DFT results

Q: What does optB88-vdW give for a (110)-oriented ordered LaIn₀.₅Ga₀.₅ surface in P4/mmm (film thickness 8.0 Å) (remark: doubtful: it includes the strain energy of another functional's geometry)?
A: The surface energy γ is 0.95 J/m².

Q: What does vdW-DF3-opt1 give for a (100)-oriented WTaAs₃ surface in C2/m (film thickness 11.0 Å) (remark: doubtful: it includes the strain energy of another functional's geometry)?
A: The surface energy γ is 0.88 J/m².

Q: What does LDA give for a (100)-oriented ZrTaSi surface in P4/nmm (film thickness 5.7 Å) (remark: doubtful: it includes the strain energy of another functional's geometry)?
A: The surface energy γ is 2.74 J/m².

Task: estimate the HSE06 result for a (100)-oriented LaPtGa₂Al surface in Imm2 (film thickness 4.3 Å) (remark: doubtful: it includes the strain energy of another functional's geometry).
Answer: surface energy γ 1.37 J/m²

Q: What does PBEsol give for the (110) surface of HfNbTi3C5 in I4mm (8.8 Å film)?
A: The surface energy γ is 1.76 J/m².

Task: estimate the PBEsol result for a (010)-oriented CsHgBrI₂ surface in P2₁/m (film thickness 13.4 Å).
Answer: surface energy γ 0.06 J/m²

Q: What does HSE03 give for a (010)-oriented Fr₂Na₃I₅ surface in C2/m (film thickness 9.9 Å) (remark: doubtful: it includes the strain energy of another functional's geometry)?
A: The surface energy γ is 0.15 J/m².

Task: estimate the r²SCAN result for the (110) surface of BaSnNb2O8 in C2/m (10.0 Å film).
Answer: surface energy γ 0.79 J/m²

Task: estimate the PBEsol result for the (100) surface of Cu2SiTe3 in Imm2 (4.2 Å film).
Answer: surface energy γ 0.36 J/m²

Task: estimate the WC result for a (001)-oriented MnFe₂ surface in Fmmm (film thickness 6.0 Å) (remark: doubtful: it includes the strain energy of another functional's geometry).
Answer: surface energy γ 2.95 J/m²

Q: What does PBEsol give for a (110)-oriented TiMnRhGe surface in F4̄3m (film thickness 10.5 Å)?
A: The surface energy γ is 2.19 J/m².

Q: What does HSEsol give for a (001)-oriented ScZrCoSi₂ surface in C2/m (film thickness 8.2 Å) (remark: doubtful: it includes the strain energy of another functional's geometry)?
A: The surface energy γ is 2.39 J/m².

Q: What does HSE06 give for a (0001)-oriented Cs₂ThI₆ surface in P3̄m1 (film thickness 6.8 Å)?
A: The surface energy γ is 0.02 J/m².

Task: estimate the PET-OMat-S (machine-learned potential) result for a (112̄0)-oriented Ti₄AlSnC₂ surface in P6̄m2 (film thickness 7.7 Å).
Answer: surface energy γ 2.07 J/m²

Q: What does HSE06 give for the (110) surface of Au7Ag2In2 in C2/m (6.2 Å film) (remark: doubtful: it includes the strain energy of another functional's geometry)?
A: The surface energy γ is 0.82 J/m².

Task: estimate the LDA result for a (101̄0)-oriented Sc₃CoAl₃Sn₂ surface in P6̄2m (film thickness 12.0 Å) (remark: doubtful: it includes the strain energy of another functional's geometry).
Answer: surface energy γ 1.29 J/m²

Q: What does PET-OMat-S (machine-learned potential) give for a (110)-oriented MnAuAg surface in I4mm (film thickness 7.1 Å)?
A: The surface energy γ is 0.92 J/m².

Task: estimate the r2SCAN+rVV10 result for the (110) surface of Sc2NiGa in P4/mmm (9.1 Å film).
Answer: surface energy γ 1.58 J/m²

Task: estimate the PBEsol result for a (001)-oriented RuFeIr₃ surface in C2/m (film thickness 10.2 Å).
Answer: surface energy γ 3.24 J/m²

Q: What does HISS give for a (100)-oriented In₄PAs₂Sb surface in I4̄2m (film thickness 15.4 Å) (remark: doubtful: it includes the strain energy of another functional's geometry)?
A: The surface energy γ is 1.11 J/m².

Q: What does EAM (force field) give for a (010)-oriented Fe₂Co₂Al₇ surface in C2/m (film thickness 3.7 Å)?
A: The surface energy γ is 1.46 J/m².

Q: What does PET-OMAD-S (machine-learned potential) give for a (101̄0)-oriented Ta₄W₅ surface in P3̄m1 (film thickness 15.7 Å)?
A: The surface energy γ is 3.40 J/m².

Q: What does PET-OMAD-S (machine-learned potential) give for a (010)-oriented Cd₂Hg₂STe₃ surface in Cm (film thickness 11.2 Å)?
A: The surface energy γ is 0.20 J/m².

Q: What does PBEsol give for a (101)-oriented Co₅Si surface in P4/mmm (film thickness 5.0 Å)?
A: The surface energy γ is 2.67 J/m².

Task: estimate the r²SCAN result for a (010)-oriented CoPt₃Ni₃ surface in Imm2 (film thickness 7.2 Å).
Answer: surface energy γ 2.20 J/m²

Q: What does r2SCAN+D3(BJ)-ATM+SOC give for a (110)-oriented ordered Ba₀.₅Ca₁.₅Ge surface in Pmc2₁ (film thickness 13.0 Å) (remark: doubtful: it includes the strain energy of another functional's geometry)?
A: The surface energy γ is 0.75 J/m².

Task: estimate the MACE-MPA-0 (machine-learned potential) result for a (112̄0)-oriented FeCo₃Ni₃ surface in R3m (film thickness 6.1 Å).
Answer: surface energy γ 2.49 J/m²

Q: What does LDA give for a (100)-oriented YNiGe₂ surface in Cmcm (film thickness 10.1 Å) (remark: doubtful: it includes the strain energy of another functional's geometry)?
A: The surface energy γ is 1.56 J/m².

Task: estimate the PBEsol result for the (100) surface of LaIr2GaGe in P4/nmm (12.6 Å film).
Answer: surface energy γ 1.48 J/m²

Task: estimate the PET-OMat-S (machine-learned potential) result for a (101̄0)-oriented Ru₅Co surface in R32 (film thickness 5.3 Å).
Answer: surface energy γ 3.10 J/m²

Task: estimate the HSE06 result for a (101̄0)-oriented La₂Ir surface in P3̄m1 (film thickness 3.6 Å) (remark: doubtful: it includes the strain energy of another functional's geometry).
Answer: surface energy γ 0.98 J/m²

Task: estimate the PBEsol result for the (100) surface of CaRh2Al2 in P4/nmm (8.5 Å film).
Answer: surface energy γ 1.56 J/m²